DFT results

| Crystal | Space group | System | Theory | Remark | Highest phonon wavenumber at q = 0 (without LO–TO splitting) [cm^-1] |
|---|---|---|---|---|---|
| orthorhombic CsRbLi2Zn2O4 | C222, no. 21 | uniaxial strain ε = +2% along [001] | PBEsol | without LO-TO splitting | 542 |